Calculated properties

formula; space group; theory; abs(ms) on Pu (SOC, no 4f moments) [Bohr magnetons]
Na4Tb3PuS8; R-3m, #166; r²SCAN; 4.54